Calculated properties

1. zinc-blende ZnSe (space group F-43m), Al on Zn's site next to interstitial H, charge 0: r2SCAN (remark: such values missed their lab check, which had only other elements) initial-state Se 3d binding-energy shift from the perfect crystal (mean over 3 atoms 2.5 Å from the defect's centre) 0.05 eV, initial-state Zn 2p binding-energy shift from the perfect crystal (mean over 3 atoms 2.9 Å from the defect's centre) -0.12 eV, initial-state Se 3d binding-energy shift from the perfect crystal (mean over 3 atoms 3.5 Å from the defect's centre) -0.05 eV, initial-state Se 3d binding-energy shift from the perfect crystal (one atom 3.6 Å from the defect's centre) -0.02 eV, initial-state Zn 2p binding-energy shift from the perfect crystal (mean over 6 atoms 4.3 Å from the defect's centre) 0.06 eV